Relaxed structures from a DFT study of AlH3(N(CH3)3) adsorbed on Al-terminated Al3Ta(110) precovered with 7.2 CH3 per nm²

They can include metastable forms and reference structures, such as a clean host or a free molecule. Learned potentials proposed many of the starting structures, and made any amorphous part.

A slab (Al67C13H42NTa18), relaxed in rev-vdW-DF2 with the first 48 atoms held:
141
Lattice="10.8783 0 0 -2.7196 12.8247 0 0 0 30" pbc="T T F"
Al 1.36 2.138 6
Al 4.079 2.138 6
Al 6.799 2.138 6
Al 9.518 2.138 6
Al -1.36 6.412 6
Al 1.36 6.412 6
Al 4.079 6.412 6
Al 6.799 6.412 6
Al -1.36 10.687 6
Al 1.36 10.687 6
Al 4.079 10.687 6
Al 6.799 10.687 6
Al 0 0 7.36
Ta 2.72 0 7.36
Al 5.439 0 7.36
Ta 8.159 0 7.36
Ta 0 4.275 7.36
Al 2.72 4.275 7.36
Ta 5.439 4.275 7.36
Al 8.159 4.275 7.36
Al 0 8.55 7.36
Ta 2.72 8.55 7.36
Al 5.439 8.55 7.36
Ta 8.159 8.55 7.36
Al 1.36 2.138 8.72
Al 4.079 2.138 8.72
Al 6.799 2.138 8.72
Al 9.518 2.138 8.72
Al -1.36 6.412 8.72
Al 1.36 6.412 8.72
Al 4.079 6.412 8.72
Al 6.799 6.412 8.72
Al -1.36 10.687 8.72
Al 1.36 10.687 8.72
Al 4.079 10.687 8.72
Al 6.799 10.687 8.72
Ta 0 0 10.079
Al 2.72 0 10.079
Ta 5.439 0 10.079
Al 8.159 0 10.079
Al 0 4.275 10.079
Ta 2.72 4.275 10.079
Al 5.439 4.275 10.079
Ta 8.159 4.275 10.079
Ta 0 8.55 10.079
Al 2.72 8.55 10.079
Ta 5.439 8.55 10.079
Al 8.159 8.55 10.079
Al 1.369 2.125 11.332
Al 1.348 10.683 11.331
Al 6.81 6.444 11.399
Al 6.814 2.144 11.456
Al 9.544 2.108 11.46
Al 4.075 2.155 11.47
Al 1.355 6.418 11.451
Al 4.1 6.434 11.457
Al 9.507 6.383 11.479
Al -1.364 10.649 11.472
Al 4.053 10.713 11.469
Al 6.792 10.68 11.461
Ta 8.155 0.013 12.701
Ta 0.066 4.22 12.702
Ta 5.476 4.299 12.707
Ta 2.691 8.57 12.712
Ta 0.004 12.806 12.723
Ta 8.132 8.53 12.851
Al -2.71 12.776 12.932
Al 5.447 0.101 13.031
Al 8.214 4.136 12.957
Al 2.77 4.34 13.007
Al -0.027 8.466 13.005
Al 5.377 8.665 12.954
Al 1.404 2.129 13.905
Al 1.366 10.691 13.896
Al 6.822 6.308 13.993
Al 1.415 6.46 14.242
Al 9.586 2.005 14.291
Al 6.83 2.133 14.282
Al 4.072 2.208 14.28
Al -1.243 6.103 14.267
Al 4.123 6.364 14.269
Al -1.311 10.664 14.283
Al 4.019 10.766 14.281
Al 6.751 10.893 14.267
H 7.898 8.659 15.075
C 7.2 7.797 15.316
H 6.272 8.258 15.677
C 10.189 1.766 16.205
C 3.607 2.248 16.244
C 9.268 5.616 16.185
C 1.225 7.003 16.184
H 7.712 7.305 16.152
C -0.818 10.425 16.225
C 3.544 10.84 16.241
H 0.262 1.208 16.277
C 6.903 2.467 16.271
H 8.295 5.119 16.331
C 4.365 6.207 16.26
H 0.309 7.587 16.35
H 0.174 9.956 16.347
C 6.864 11.11 16.262
H -0.824 4.88 16.419
H 2.082 7.649 16.428
H 2.526 2.182 16.454
H 6.152 3.222 16.545
H 5.305 5.67 16.471
H 2.493 10.59 16.464
H 6.03 11.766 16.549
H 7.884 2.832 16.6
H 7.793 11.617 16.555
H 3.745 11.846 16.645
H 4.078 1.375 16.726
H -0.539 2.739 16.696
H 3.982 3.163 16.726
H 3.545 5.601 16.675
H -1.545 9.785 16.749
H -0.782 11.402 16.733
H 9.446 1.19 16.777
H 6.685 1.541 16.828
H 4.385 7.169 16.793
H 4.165 10.114 16.793
H 6.773 10.18 16.839
H 1.221 6.144 16.871
H 9.359 6.44 16.907
H 6.755 6.351 18.215
H 5.443 8.729 18.181
H 8.114 8.365 18.258
H 7.916 5.535 19.315
C 7.009 6.163 19.265
C 8.361 8.178 19.311
H -1.591 7.581 19.373
H 6.17 5.642 19.742
Al 5.531 8.611 19.788
H 8.509 9.141 19.815
N 7.233 7.458 19.95
H 4.449 7.651 20.49
H 5.994 9.933 20.576
C 7.535 7.223 21.381
H 8.445 6.607 21.485
H 6.688 6.705 21.847
H 7.686 8.187 21.881

A slab (Al67C13H42NTa18), relaxed in rev-vdW-DF2 with the first 48 atoms held:
141
Lattice="10.8783 0 0 -2.7196 12.8247 0 0 0 30" pbc="T T F"
Al 1.36 2.138 6
Al 4.079 2.138 6
Al 6.799 2.138 6
Al 9.518 2.138 6
Al -1.36 6.412 6
Al 1.36 6.412 6
Al 4.079 6.412 6
Al 6.799 6.412 6
Al -1.36 10.687 6
Al 1.36 10.687 6
Al 4.079 10.687 6
Al 6.799 10.687 6
Al 0 0 7.36
Ta 2.72 0 7.36
Al 5.439 0 7.36
Ta 8.159 0 7.36
Ta 0 4.275 7.36
Al 2.72 4.275 7.36
Ta 5.439 4.275 7.36
Al 8.159 4.275 7.36
Al 0 8.55 7.36
Ta 2.72 8.55 7.36
Al 5.439 8.55 7.36
Ta 8.159 8.55 7.36
Al 1.36 2.138 8.72
Al 4.079 2.138 8.72
Al 6.799 2.138 8.72
Al 9.518 2.138 8.72
Al -1.36 6.412 8.72
Al 1.36 6.412 8.72
Al 4.079 6.412 8.72
Al 6.799 6.412 8.72
Al -1.36 10.687 8.72
Al 1.36 10.687 8.72
Al 4.079 10.687 8.72
Al 6.799 10.687 8.72
Ta 0 0 10.079
Al 2.72 0 10.079
Ta 5.439 0 10.079
Al 8.159 0 10.079
Al 0 4.275 10.079
Ta 2.72 4.275 10.079
Al 5.439 4.275 10.079
Ta 8.159 4.275 10.079
Ta 0 8.55 10.079
Al 2.72 8.55 10.079
Ta 5.439 8.55 10.079
Al 8.159 8.55 10.079
Al 1.355 2.127 11.335
Al 1.37 6.417 11.335
Al -1.386 10.697 11.448
Al 4.083 10.717 11.4
Al 4.068 2.147 11.464
Al 6.806 2.14 11.466
Al 9.519 2.114 11.477
Al -1.33 6.417 11.468
Al 4.077 6.404 11.469
Al 6.815 6.394 11.451
Al 1.366 10.705 11.451
Al 6.774 10.661 11.492
Ta 2.686 0.007 12.709
Ta 0.047 4.266 12.737
Ta 5.443 4.279 12.701
Ta 8.187 8.517 12.694
Ta 2.723 8.559 12.707
Ta 5.407 12.815 12.845
Al 5.376 0.109 12.941
Al 2.764 4.275 12.998
Al 8.199 4.326 12.994
Al 5.457 8.397 12.979
Al 0.008 8.633 12.983
Al 8.125 12.735 12.996
Al 1.374 2.117 13.897
Al 1.385 6.436 13.9
Al 4.081 10.588 13.999
Al -1.335 10.704 14.243
Al 9.579 2.119 14.288
Al 4.036 2.17 14.295
Al 6.775 2.355 14.252
Al 4.056 6.342 14.31
Al 6.823 6.347 14.284
Al -1.292 6.526 14.285
Al 6.888 10.364 14.285
Al 1.379 10.671 14.261
H 7.897 0.097 15.081
C 4.455 12.081 15.318
H 3.526 12.565 15.643
C 10.115 1.832 16.213
C 6.987 2.573 16.243
C -0.73 6.872 16.193
C 6.503 9.888 16.199
C -1.541 11.28 16.173
H 4.934 11.594 16.178
H 0.262 1.438 16.321
C 3.738 2.054 16.286
C 6.979 6.078 16.272
C 3.712 6.459 16.292
H 0.275 7.319 16.289
H 5.541 9.365 16.33
C 1.617 10.534 16.258
H -2.468 11.843 16.344
H 7.303 9.172 16.448
H -0.698 11.948 16.402
H 2.724 1.695 16.528
H 7.863 3.192 16.481
H 7.903 5.551 16.548
H 2.681 6.77 16.521
H 2.589 10.084 16.515
H 6.105 3.123 16.599
H 6.14 5.459 16.613
H 9.443 1.121 16.722
H 4.449 1.347 16.744
H 4.381 7.21 16.744
H -1.44 7.577 16.654
H 0.836 9.878 16.673
H 7.065 1.635 16.811
H 10.078 2.791 16.752
H 3.881 3.035 16.764
H 3.899 5.496 16.792
H -0.735 5.942 16.782
H 6.958 7.031 16.82
H 1.539 11.51 16.761
H -1.519 10.429 16.871
H 6.556 10.709 16.929
H 1.724 3.972 17.598
H 0.106 4.332 18.3
C 1.188 4.47 18.426
H 1.413 5.544 18.417
H 1.854 1.923 18.978
H 3.632 3.614 19.184
H 0.213 2.305 19.607
N 1.589 3.903 19.732
C 1.289 2.453 19.765
H 3.242 5.204 19.933
C 3.036 4.126 19.96
H 1.565 2.052 20.749
H 9.888 4.485 20.697
H 3.309 3.735 20.948
H 0.974 6.379 20.939
Al 0.493 4.865 21.203
H 1.05 4.115 22.509

A slab (Al66C10H30Ta18), relaxed in rev-vdW-DF2 with the first 48 atoms held:
124
Lattice="10.8783 0 0 -2.7196 12.8247 0 0 0 30" pbc="T T F"
Al 1.36 2.138 6
Al 4.079 2.138 6
Al 6.799 2.138 6
Al 9.518 2.138 6
Al -1.36 6.412 6
Al 1.36 6.412 6
Al 4.079 6.412 6
Al 6.799 6.412 6
Al -1.36 10.687 6
Al 1.36 10.687 6
Al 4.079 10.687 6
Al 6.799 10.687 6
Al 0 0 7.36
Ta 2.72 0 7.36
Al 5.439 0 7.36
Ta 8.159 0 7.36
Ta 0 4.275 7.36
Al 2.72 4.275 7.36
Ta 5.439 4.275 7.36
Al 8.159 4.275 7.36
Al 0 8.55 7.36
Ta 2.72 8.55 7.36
Al 5.439 8.55 7.36
Ta 8.159 8.55 7.36
Al 1.36 2.138 8.72
Al 4.079 2.138 8.72
Al 6.799 2.138 8.72
Al 9.518 2.138 8.72
Al -1.36 6.412 8.72
Al 1.36 6.412 8.72
Al 4.079 6.412 8.72
Al 6.799 6.412 8.72
Al -1.36 10.687 8.72
Al 1.36 10.687 8.72
Al 4.079 10.687 8.72
Al 6.799 10.687 8.72
Ta 0 0 10.079
Al 2.72 0 10.079
Ta 5.439 0 10.079
Al 8.159 0 10.079
Al 0 4.275 10.079
Ta 2.72 4.275 10.079
Al 5.439 4.275 10.079
Ta 8.159 4.275 10.079
Ta 0 8.55 10.079
Al 2.72 8.55 10.079
Ta 5.439 8.55 10.079
Al 8.159 8.55 10.079
Al 4.069 2.133 11.333
Al 4.085 6.423 11.334
Al -1.364 10.657 11.399
Al 4.106 10.678 11.449
Al 1.361 2.147 11.468
Al 6.77 2.134 11.467
Al 9.502 2.156 11.452
Al 1.371 6.403 11.466
Al 6.799 6.435 11.476
Al 9.512 6.41 11.465
Al 1.354 10.668 11.45
Al 6.824 10.713 11.494
Ta 8.13 0.035 12.694
Ta -0.003 4.271 12.7
Ta 5.393 4.283 12.734
Ta 2.754 8.542 12.709
Ta -0.004 12.815 12.708
Ta 8.191 8.557 12.845
Al 0.063 8.438 12.943
Al -0.018 0.153 12.982
Al 8.119 4.222 12.993
Al 2.676 4.276 12.991
Al 5.473 8.641 12.999
Al 2.712 12.741 12.986
Al 4.053 2.112 13.896
Al 4.066 6.433 13.897
Al -1.363 10.784 13.996
Al 9.543 6.195 14.25
Al 4.054 10.67 14.243
Al 6.732 2.021 14.286
Al 1.382 2.212 14.307
Al 9.494 2.199 14.283
Al 1.404 6.372 14.303
Al 6.74 6.425 14.285
Al 1.339 10.701 14.259
Al 6.708 11.019 14.289
H 8.416 8.452 15.079
C -1.739 9.293 15.318
H -0.811 8.809 15.645
C 6.15 1.731 16.2
C 9.333 5.978 16.242
C 6.181 6.682 16.208
H 8.657 9.78 16.175
C 4.256 10.104 16.175
C 7.094 11.488 16.206
H 5.176 1.217 16.281
C 1.758 2.131 16.285
C 9.352 2.468 16.272
C 1.725 6.485 16.289
H 5.169 7.112 16.307
C 1.096 10.839 16.256
H 8.055 12.012 16.336
H 3.415 9.436 16.409
H 5.184 9.542 16.351
H 2.799 1.849 16.511
H 8.459 5.357 16.477
H 2.727 6.878 16.526
H 0.121 11.283 16.51
H 6.292 12.202 16.456
H 8.426 2.989 16.552
H 10.19 3.091 16.611
H -0.66 5.435 16.6
H 6.89 1.099 16.714
H 6.064 2.688 16.741
H 6.171 5.71 16.727
H 6.867 7.358 16.744
H 1.874 11.5 16.67
H 1.111 1.373 16.754
H 9.382 1.513 16.816
H 1.557 3.099 16.77
H 1.623 5.501 16.773
H 9.249 6.917 16.806
H 0.995 7.169 16.753
H 1.179 9.863 16.759
H 7.042 10.664 16.931
H 4.233 10.96 16.867
